Calculated properties

ZrCl4(AsH3) → ZrCl3(AsH3) + Cl (gas phase) was studied in CCSD(T)//ωB97X-D3(BJ) (remark: not checked against measurements), where its bond dissociation energy at 0 K equals 4.75 eV.
A Sn atom (bonded to 4 N, and to N of the surface) of intact adsorbed Sn(NMe2)4 on adsorbate-free β-Si3N4(0001) (θ = 0.67 nm⁻²) was studied in PBEsol ΔSCF on r2SCAN+rVV10 geometries (remark: its lab check passed, but had no case like this; the surface is metastable, as it has a lower form; its calibration, in a metal, may not carry over; less sure, as electrons probably drifted into a level that the hole pulls down), where its core-level Sn 3d5/2 binding energy (from the vacuum level of the adsorbate-free surface, calibrated to one measured line) equals 492.45 eV.